When the reaction [CHO2]* + Mo(CO)6 → [CHO2]Mo(CO)5* + CO at a full inhibitor layer of HCOOH (bound by HCOOH → CHO2* + ½ H2; 5.6 per nm²), less one molecule per cell, on TiN(100) (clean surface) (1.78 nm² cell, gas at 10 Pa) is calculated with transition-state theory on optB88-vdW//r²SCAN+rVV10 (remark: not checked against measurements; from a constrained structure, not a true saddle; with estimated vibrations), the log10(k<sub>rev</sub>/s⁻¹) at 250 °C is 8.4 and the log10 of the reaction probability per surface collision at 250 °C is -12.2.